Calculated properties

Calculations on the (001) facet of CaSn4Te5 (I4/m) with r2SCAN+rVV10 yield a γ_surf of 0.33 J m-2.
With r2SCAN+rVV10, we obtain for the (001) facet of BrCsNa8 (P4mm) (another cut) (remark: perhaps lowered by a distortion) a γ_surf of 0.24 J m-2.
With r2SCAN meta-GGA, we obtain for the (130) facet of Ge3MnO8 (Cmmm) (remark: may be polar) a γ_surf of 1.40 J m-2.
With r2SCAN meta-GGA, we obtain for the (211) facet of ordered Nb3Sn0.25Ge0.75 (Fm-3) a γ_surf of 1.99 J m-2.
With r2SCAN meta-GGA, we obtain for the (10-10) facet of Cu2Ge (P-62m) a γ_surf of 0.29 J m-2.
With r2SCAN+rVV10, we obtain for the (101) surface of Cs2Te2S (P21) a γ_surf of 0.30 J m-2.
Calculations on the (120) facet of GeIn2S (Pna21) with r2SCAN meta-GGA yield a γ_surf of 0.48 J m-2.
Calculations on the (010) surface of Y3SbTe2 (Immm) with r2SCAN+rVV10 yield a γ_surf of 0.63 J m-2.
With r2SCAN+rVV10, we obtain for the (100) facet of C10H17 (P-1) a γ_surf of 0.10 J m-2.
With r2SCAN meta-GGA, we obtain for the (01-18) surface of RbAuZn2 (R3m) a γ_surf of 0.53 J m-2.
Calculations on the (110) facet of BiK2NbO6 (Fm-3m) with r2SCAN meta-GGA yield a γ_surf of 0.98 J m-2.
Calculations on the (112) surface of HgAsP (P41212) with r2SCAN meta-GGA yield a γ_surf of 0.42 J m-2.
With r2SCAN meta-GGA, we obtain for the (10-10) facet of C3Ca3N6O4Si2 (P-31m) a γ_surf of 0.49 J m-2.
Calculations on the (001) facet of B4ReTc (Pmma) with r2SCAN meta-GGA yield a γ_surf of 3.11 J m-2.
With r2SCAN+rVV10, we obtain for the (10-1) facet of K4Pd2PoSSe2 (Cm) a γ_surf of 0.45 J m-2.
Calculations on the (001) facet of AsCd2Ge2P3 (C2) with r2SCAN meta-GGA yield a γ_surf of 0.75 J m-2.
With r2SCAN+D4, we obtain for the (21-37) facet of MoW6 (R-3m) a γ_surf of 3.92 J m-2.
With r2SCAN meta-GGA, we obtain for the (10-10) facet of ordered Hf0.25Zr0.75N (P-3m1) a γ_surf of 2.14 J m-2.
With r2SCAN meta-GGA, we obtain for the (010) facet of AsO6Sb3 (P21) a γ_surf of 0.04 J m-2.
With r2SCAN meta-GGA, we obtain for the (221) surface of HgCdIn2 (P4/mmm) a γ_surf of 0.34 J m-2.
With r2SCAN+rVV10, we obtain for the (0001) facet of AgGe2SbTe4 (R3m) a γ_surf of 0.51 J m-2.
With DFT (PBEsol), we obtain for the (110) facet of BC2Y2 (I4/mmm) a γ_surf of 1.22 J m-2.
With r2SCAN meta-GGA, we obtain for the (0001) surface of Cr3Re2C4 (R3m) (no spin) a γ_surf of 3.14 J m-2.
With r2SCAN meta-GGA, we obtain for the (001) facet of ordered inverse spinel Ga2MgO4 (P4122) a γ_surf of 1.38 J m-2.